We ran LDA on BaPb<sub>2</sub>Br<sub>3</sub>I<sub>3</sub> [No. 174] (remark: doubtful: it includes the strain energy of another functional's geometry) and found that its energy of mixing from BaBrI and PbBrI in the P-62m structure is 8.462 meV/atom.